First-principles data

Q: What does HSE give for SrCaBr2F2 (Pmma, #51)?
A: The magnetic moment is 0.00 μB/atom.

Q: What does r²SCAN give for Re2SiC2 (I4/mmm, #139)?
A: The magnetic moment is 0.00 μB/atom.

Task: estimate the r²SCAN result for NaSi2O4(OH) (P1, #1).
Answer: magnetic moment 0.00 μB/atom

Task: estimate the r²SCAN result for CdPt3S4 (Pmmm, #47).
Answer: magnetic moment 0.00 μB/atom

Q: What does r²SCAN+D4 give for As4Te2S3 (P2_1/m, #11)?
A: The magnetic moment is 0.00 μB/atom.

Q: What does r²SCAN give for barium copper sulfur fluoride (P4/nmm, #129)?
A: The magnetic moment is 0.00 μB/atom.

Task: estimate the GGA-PBE result for NiTiTa2O8 (Cmm2).
Answer: magnetic moment 0.00 μB/atom

Q: What does GGA-PBE give for LaCuO3 (R-3c)?
A: The magnetic moment is 0.00 μB/atom.

Q: What does r²SCAN give for Ba2CaAl3Si3 (P-31m, #162)?
A: The magnetic moment is 0.00 μB/atom.

Task: estimate the r²SCAN+rVV10 result for NaRuO2 (R-3m, #166) (remark: the magnetic order is undecided).
Answer: magnetic moment 0.25 μB/atom

Task: estimate the GGA-PBE result for chalcopyrite GaAlN2.
Answer: magnetic moment 0.00 μB/atom

Task: estimate the r²SCAN result for NaBa2PuO6 (Fm-3m, #225).
Answer: magnetic moment 0.00 μB/atom

Task: estimate the r²SCAN result for NaGdSiS4 (P2_12_12_1, #19) (remark: the magnetic order is undecided).
Answer: magnetic moment 0.00 μB/atom

Task: estimate the r²SCAN+U result for ZnMn4Fe2O7 (P-1, #2).
Answer: magnetic moment 0.00 μB/atom

Task: estimate the r²SCAN result for Ge3VO7(OH) (Pm, #6).
Answer: magnetic moment 0.00 μB/atom

Q: What does GGA-PBE give for CaMgPt2As2 (P63/mmc)?
A: The magnetic moment is 0.00 μB/atom.